First-principles data

NiAu2CuSn2 [Immm], +2.25% uniaxial strain along [001]
functional: DFT (r2SCAN)
volume: 17.7 Å³ per atom

Cd3Hg2Se2Te3 [R3m]
functional: DFT (PBEsol)
remark: without LO-TO splitting
highest zone-center phonon: 184 cm⁻¹

In2GaAlSbAs3 [P1]
functional: DFT (r2SCAN)
volume: 27.0 Å³ per atom

In3GaSe2S2 [R3m]
functional: HSE06+D3(BJ)
formation energy: -0.66 eV per atom

MnFeAgAl3 [I4/mmm]
functional: DFT (PBEsol)
magnetic moment: 0.38 μB per atom

Li2HgGeTe4 [I-42m]
functional: hybrid DFT (HSE06)
formation energy: -0.54 eV per atom

ZrPb2S5Se [P3m1]
functional: HSE06+D3(BJ)
formation energy: -0.67 eV per atom

MgHf2 [C2/m]
functional: DFT (PBEsol)
volume: 22.0 Å³ per atom

Ti3TaGa2C2 [P3m1]
functional: DFT (PBEsol)
bulk modulus: 166 GPa

HfOHI [R-3m]
functional: B1WC
calculated band gap: 3.24 eV

CaCoMnGe2 [I-4m2], ε_biax = +1% in the (001) plane
functional: PET-OMat-S (machine-learned potential)
energy relative to the unstrained cell: 1.229 meV/atom
mean in-plane stress, positive in tension: 1.135 GPa

V3C2N [Immm], +1.5% biaxial strain in the (001) plane, other dimensions held
functional: HISS
density of states within about 0.2 eV of the Fermi level: 0.389 states/eV per atom
energy relative to the unstrained cell: 10.47 meV/atom
mean in-plane stress, positive in tension: 12.70 GPa

AlPS4 [I-4]
functional: DFT (LDA)
calculated band gap: 1.91 eV

In8PAs3Sb4 [R3m]
functional: DFT (r2SCAN)
calculated band gap: 0.00 eV

Sr4HfPbO8 [P2/m], +4.5% shear strain between [001] and [010]
functional: DFT (PBEsol)
energy relative to the unstrained cell: 5.837 meV/atom
shear stress: 2.770 GPa

MgSO4 [I4_1/amd]
functional: DFT (PBEsol)
formation energy: -2.01 eV per atom
expt.: MgSO4 (orthorhombic): formation enthalpy = -1284.9 kJ/mol (298 K)